Calculated properties

According to VASP (PBEsol), WS₂ doped to 10^20.7 cm⁻³ with niobium and grown at 1100 °C in 10^0 bar of hydrogen with the anion chemical potential a fraction 0.75 of the way from the anion-poor to the anion-rich limit (remark: hydrogen from H2 or its compound with the anion, whichever gives it the lower chemical potential; in holes, at the solubility limit) has a common logarithm of the doping limit per cubic centimetre of 20.90.

According to our DFT code (r²SCAN), a 4H-SiC crystal grown at 1400 °C (anion share 1) with Al incorporated at 10^19.25 cm⁻³ (remark: in holes, at the solubility limit) has a common logarithm of the doping limit per cubic centimetre of 19.06.

At the DFT code (r²SCAN) level, lithium-doped SnS with a dopant concentration of 10^18.32 cm⁻³, annealed at 250 °C after growth at 350 °C, an anion share of 1 and a hydrogen partial pressure of 10^−2 bar (remark: hydrogen from H2 or its compound with the anion, whichever gives it the lower chemical potential; in holes, at the solubility limit) shows a common logarithm of the doping limit per cubic centimetre of 20.27.

According to our DFT code (r²SCAN), Si grown at 600 °C and doped with Ga to 10^20.12 cm⁻³ (remark: in holes, at the solubility limit) has a common logarithm of the doping limit per cubic centimetre of 19.39.

At the DFT code (r²SCAN) level, Ge grown at 900 °C and doped with Ga to 10^20.45 cm⁻³ (remark: in holes, at the solubility limit) shows a common logarithm of the doping limit per cubic centimetre of 20.94.

At the VASP (PBEsol with hybrid band edges) level, GaAs, doped with 10^18 cm⁻³ Be, grown at 1000 °C with anion share 0 and 10^−3.5 bar of hydrogen, annealed at 350 °C (remark: in holes, at the solubility limit) shows a common logarithm of the doping limit per cubic centimetre of 19.69.

According to HSE (33% exact exchange) defect energies in mass action, As-doped ZnTe (10^17.9 cm⁻³) grown at 1000 °C with an anion share of 0.28 (remark: in holes, at the solubility limit) has a common logarithm of the doping limit per cubic centimetre of 19.69.